## Sr2Ir5Ga2 [R-3m, rhombohedral]
RPBE results
remark: −0.86 eV and −0.61 eV on other faces
adsorption energy of N by RPBE: -1.24 eV

## LaCuZn4 [P-6m2, hexagonal], (10-10) surface
RPBE results
adsorption energy of N by RPBE: -1.08 eV